- RbSnTe₃(010) surface [P1̄, no. 2]: r2SCAN+rVV10 ionization energy 4.60 eV
- Bi₂SeS₂ [R3̄m, no. 166]: HSE06, with r2SCAN's spin-orbit correction theoretical absorber energy bandgap (Eg) in the photodiode 0.66 eV
- Y₂ZnAl₃ [Fmmm, no. 69]: r2SCAN density 4.31 g cm⁻³, energy above the convex hull of competing phases 14 meV per atom, cohesive energy of the solid 3.96 eV atom⁻¹, total density of states (TDOS) at EF 0.44 per eV per atom
- Fe₂Al₄O₉ [P3̄c1, no. 165], temperature: 300: r2SCAN (remark: without scattering by spins) lattice thermal conductivity along the most conductive direction at room temperature (BTE, r2SCAN) 14.88 W/(m·K), direction-averaged phonon thermal conductivity of the isotopically pure crystal at room temperature from the Boltzmann transport equation with r2SCAN 13.78 W/(m·K), a-axis lattice thermal conductivity at room temperature (r2SCAN, phonon BTE) 13.11 W/(m·K), BTE-calculated b-direction phonon thermal conductivity κph at room temperature in r2SCAN 13.11 W/(m·K), κL,c(300 K) from DFT (r2SCAN) + phonon BTE 14.88 W/(m·K)